formula	space group	theory	result
K2Mg3SiAs4	C222	r²SCAN+rVV10	Si–As nearest-neighbor distance 2.43 Å; Mg–As nearest-neighbor distance 2.60 Å; K–As nearest-neighbor distance 3.48 Å
trigonal YPbLiF6	No. 163	r2SCAN	Li–F nearest-neighbor distance 2.06 Å; Y–F nearest-neighbor distance 2.17 Å; Pb–F nearest-neighbor distance 2.48 Å
MoNi2Ir	Pnma	r2SCAN	dNN(Ni–Ni) 2.54 Å; Mo–Ni nearest-neighbor distance 2.55 Å; Ni–Ir nearest-neighbor distance 2.58 Å
monoclinic C14H12CoN4	No. 15	r²SCAN+rVV10	C–H nearest-neighbor distance 1.08 Å; C–N nearest-neighbor distance 1.34 Å; dNN(C–C) 1.39 Å; Co–N nearest-neighbor distance 1.97 Å
tetragonal C12H36Cl2MoP4	No. 121	r²SCAN+rVV10	C–H nearest-neighbor distance 1.09 Å; C–P nearest-neighbor distance 1.83 Å; Mo–Cl nearest-neighbor distance 2.48 Å
hexagonal PrNHCl	No. 186	r2SCAN	N–H nearest-neighbor distance 1.03 Å; Pr–N nearest-neighbor distance 2.40 Å; H–Cl nearest-neighbor distance 2.79 Å
La2C	Cmce	r²SCAN+rVV10	La–C nearest-neighbor distance 2.58 Å
Ra2VSi2O8	P4bm	r²SCAN+U	Si–O nearest-neighbor distance 1.59 Å; V–O nearest-neighbor distance 1.63 Å; Ra–O nearest-neighbor distance 2.70 Å
rhombohedral Na2PbC2O6	No. 148	r2SCAN	C–O nearest-neighbor distance 1.29 Å; Na–O nearest-neighbor distance 2.32 Å; Pb–O nearest-neighbor distance 2.54 Å
trigonal Zn3Ag6F14	No. 143	r2SCAN	Zn–F nearest-neighbor distance 1.87 Å; Ag–F nearest-neighbor distance 2.30 Å
monoclinic Fe2La3	No. 12	r2SCAN	dNN(Fe–Fe) 2.39 Å; La–Fe nearest-neighbor distance 2.98 Å
Sr12Pd6Bi	Im-3	r2SCAN	dNN(Pd–Pd) 2.68 Å; Sr–Pd nearest-neighbor distance 2.99 Å; Sr–Bi nearest-neighbor distance 3.94 Å
rhombohedral Rh3LiK4O8	No. 166	r2SCAN	Rh–O nearest-neighbor distance 2.03 Å; Li–O nearest-neighbor distance 2.18 Å; K–O nearest-neighbor distance 2.55 Å
monoclinic CuLi2O2F	No. 12	r2SCAN	Cu–O nearest-neighbor distance 1.83 Å; Li–F nearest-neighbor distance 1.89 Å; Li–O nearest-neighbor distance 2.03 Å
Ca2Pd3P	R-3m	r2SCAN	Pd–P nearest-neighbor distance 2.59 Å; Ca–Pd nearest-neighbor distance 2.98 Å
Ce3PbSn6	Cmmm	r2SCAN	dNN(Sn–Sn) 3.02 Å; Ce–Pb nearest-neighbor distance 3.27 Å; Ce–Sn nearest-neighbor distance 3.27 Å
monoclinic PaCuKS4	No. 11	r2SCAN	Cu–S nearest-neighbor distance 2.24 Å; Pa–S nearest-neighbor distance 2.56 Å; K–S nearest-neighbor distance 3.14 Å
tetragonal PtSrBaO4	No. 107	r2SCAN	Pt–O nearest-neighbor distance 2.02 Å; Sr–O nearest-neighbor distance 2.51 Å; Ba–O nearest-neighbor distance 2.54 Å
La5Zn2Sn5	C2/m	r2SCAN	Zn–Sn nearest-neighbor distance 2.67 Å; dNN(Sn–Sn) 3.09 Å; La–Sn nearest-neighbor distance 3.28 Å; La–Zn nearest-neighbor distance 3.29 Å
trigonal Yb3H8	No. 162	r2SCAN	Yb–H nearest-neighbor distance 2.05 Å; dNN(H–H) 2.18 Å
triclinic C14H14O5	No. 2	r²SCAN+rVV10	C–H nearest-neighbor distance 1.07 Å; C–O nearest-neighbor distance 1.21 Å; dNN(C–C) 1.37 Å
rhombohedral ZnPdMgSr	No. 160	r2SCAN	Mg–Pd nearest-neighbor distance 2.65 Å; Mg–Zn nearest-neighbor distance 2.71 Å; Sr–Pd nearest-neighbor distance 3.06 Å
tetragonal Sc4La5Si4	No. 87	r2SCAN	Sc–Si nearest-neighbor distance 2.83 Å; La–Si nearest-neighbor distance 3.23 Å
UAu2Sn	I4/mmm	r2SCAN	Au–Sn nearest-neighbor distance 3.07 Å; U–Au nearest-neighbor distance 3.07 Å
triclinic NbYSrBaO6	No. 2	r2SCAN	Nb–O nearest-neighbor distance 1.99 Å; Y–O nearest-neighbor distance 2.23 Å; Sr–O nearest-neighbor distance 2.58 Å; Ba–O nearest-neighbor distance 2.74 Å
monoclinic VU2Rb2S6	No. 12	r²SCAN+rVV10	V–S nearest-neighbor distance 2.57 Å; U–S nearest-neighbor distance 2.70 Å; Rb–S nearest-neighbor distance 3.29 Å
Sr3Th3PuN8	R-3m	r2SCAN	Pu–N nearest-neighbor distance 2.20 Å; Th–N nearest-neighbor distance 2.47 Å; Sr–N nearest-neighbor distance 2.73 Å
Li2MgHfS4	I-4m2	r2SCAN	Hf–S nearest-neighbor distance 2.50 Å; Li–S nearest-neighbor distance 2.57 Å; Mg–S nearest-neighbor distance 2.58 Å
monoclinic GaCuPt4	No. 12	r2SCAN	Pt–Cu nearest-neighbor distance 2.62 Å; Pt–Ga nearest-neighbor distance 2.62 Å
orthorhombic Fe2MgO5	No. 63	r²SCAN+U	Fe–O nearest-neighbor distance 1.81 Å; Mg–O nearest-neighbor distance 2.01 Å
Mg5ZrZn6	Cmmm	r2SCAN	Mg–Zn nearest-neighbor distance 2.77 Å; Zr–Zn nearest-neighbor distance 2.84 Å
monoclinic In2Pd4Ba3	No. 12	r2SCAN	Pd–In nearest-neighbor distance 2.75 Å; Ba–Pd nearest-neighbor distance 3.16 Å